Computed values

crystal; case; theory; remark; binding energy (positive if bound) relative to 2 separate atoms of interstitial H 4.9 Å into the amorphous Al2O3 (Fermi level at the VBM of bixbyite In2O3) [eV]; binding energy (positive if bound) relative to 2 separate atoms of interstitial H 4.9 Å into the amorphous Al2O3 (Fermi level at the CBM of bixbyite In2O3) [eV]
oxygen vacancy after addition of 2 H in the near-interface region of Al2O3 (amorphous) on In2O3(001) (bixbyite); depth in a-Al2O3 = 0.1 Å, relative to interface 1; HSE06; "one site in one model; a nearby site is lower; a lower state of another sort isn't counted; a lower structure may be missing; the passivant doesn't stay bonded at the defect; the defect moves or rebonds away from this site; includes a wider rearrangement of the stack; an unsure charge correction; not checked against measurements"; 0.99; 0.99